Computed values

| Crystal | System | Theory | Remark | Result |
|---|---|---|---|---|
| AlN:Ca,Zr (8.33 and 8.33 cat%, respectively), layered hexagonal structure with the layers fixed flat | clamped to the wurtzite phase's (0001) plane at -3% biaxial strain, one quasi-random Al40Ca4Zr4N48 cell | HSE06 on r2SCAN+rVV10 geometries | not checked against measurements | E$_{VBM}$ − E$_{VBM}$(wurtzite film), aligned at the anions 0.26 eV; conduction band offset (this phase's CBM minus the wurtzite film's, aligned on the anions) 0.33 eV |
| CH$_3$Br* dissociation to CH$_3$* and Br* on the Mo/N termination of β-Mo$_2$N(001) | - | harmonic transition-state theory on rev-vdW-DF2 | this method missed its lab check on barriers; a structure isn't fully relaxed | log10 of the rate constant of the forward reaction in s⁻¹ at 200 °C 10.7; log10 of the rate constant of the forward reaction in s⁻¹ at 300 °C 11.2; log10 of the rate constant of the forward reaction in s⁻¹ at 400 °C 11.5; log10 of the reverse rate constant in s⁻¹ at 300 °C, per site at unit coverages -6.3; log10 of the reaction probability per gas-surface collision at 300 °C 0.0 |
| Cl diffusion along the Σ11 (113)[1-10] symmetric tilt grain boundary in bcc Mo | - | PBEsol | the same calculation in r2SCAN missed its lab check | energy of substitutional Cl above the most favourable Cl configuration there 0.48 eV; energy of interstitial or interstitialcy Cl above the most favourable Cl configuration there 0.00 eV |
| a-SiO$_2$ with 4.1 F/nm² | ligand transfer F* + BBr3 → Br* + BFBr2, which hands Br to a top Si atom (originally bonded to 3 O and 1 F), 1.45 nm² cell | r2SCAN+rVV10 | one patch of a glass that a learned potential made; the surface is metastable, as it has a lower form | r(Br–Si) for the newly formed bond, product 2.17 angstrom |
| gaseous CrCp(NH2)⁻ | anion of: amido(cyclopentadienyl)chromium | ωB97M-V//ωB97X-D3(BJ) | - | spin multiplicity of the lowest electronic state 6 |
| the gas-phase protolysis Hf(CH3O)2(OH)2 + H2O → Hf(CH3O)(OH)3 + CH3OH | - | PBE0-D3(BJ)//ωB97X-D3(BJ) | the same calculation in ωB97M-V missed its lab check on activation energies; the saddle lies below the separated products | singlet TS enthalpy relative to isolated reactants (T = 298 K) -19.0 kJ/mol |
| gas-phase H$_2$ activation by RhH(PF$_3$)$_3$ through oxidative addition to yield RhH$_3$(PF$_3$)$_3$ | - | PW6B95-D3(BJ)//ωB97X-D3(BJ) | the same calculation in ωB97M-V missed its lab check on transition metals' reaction enthalpies | Δ$_r$H(298 K) -29.5 kJ/mol |
| RhAl(110)/w-AlN(0001)/RhAl(110) heterostructure under short-circuit boundary conditions | 8 cation planes thick, CsCl-type RhAl strained to fit the film, abrupt single-domain model, polarized from bottom to top, with one N vacancy in the outermost layer at the top interface, one per 83 Å², neutral cell, planes counted from the interface that the polarization points away from | r2SCAN+rVV10 | not checked against measurements; the electrode is strained by up to 6.4% | mean cation Bader charge q$_{Bader}$ in cation plane 7 2.33 e; mean cation Bader charge q$_{Bader}$ in cation plane 8 2.12 e |
| zinc blende CdTe | Sb substituting for Cd (Sb$_{Cd}$), with the pure elements as reservoirs | HSE06 | not checked against measurements | midgap formation energy 2.10 eV; lowest-formation-energy charge state at midgap 1 e; formation energy at the VBM for charge state +2 1.26 eV; formation energy at the VBM for charge state +1 1.31 eV; formation energy at the VBM for charge state 0 2.67 eV |
| decomposition of surface-bound Si$_3$H$_8$ to surface-bound SiH$_3$SiHSiH$_3$ and H on Si-terminated PtSi(011) (b < a < c) bearing an Si precoverage of 15.8 per nm² | 1.58 nm² cell | optB88-vdW//rev-vdW-DF2 | the same calculation in rev-vdW-DF2 missed its lab check on clean surfaces' barriers; the surface itself rearranges; the layer rearranges into a lower form than its reference; an adsorbed state may be short-lived; the search may have missed a lower arrangement of the layer | reverse barrier referenced to the products adsorbed separately 2.22 eV |
| (2×1)-reconstructed Si$_{0.5}$Ge$_{0.5}$(100) surface with every dimer atom capped by a single H | recoil ejection of GeH from the surface, kick along the outward normal to the group GeH as a whole, which has 3 Ge-Si bonds to the surface and whose Ge lies 1.49 Å below the highest atom, 1.22 nm² cell at 0 K | r2SCAN | not checked against measurements | energy to remove a neutral GeH fragment to infinity without any relaxation 6.43 eV |
| amorphous In-Ga-Zn oxide (In:Ga:Zn = 5:1:3) | In atom (bonded to 5 O; 3.41 Å from the defect) at an O vacancy holding two H (charge 0; as two H on metals; the missing O was bonded to 2 In, 1 Ga and 1 Zn; nearest metals Zn at 2.1 Å, Ga at 2.1 Å, In at 2.2 Å, In at 2.3 Å and In at 3.4 Å) | HSE06 on r2SCAN geometries | such values missed their lab check, which had only other elements; a learned potential made the glass | C_Q(¹¹⁵In) 184 MHz |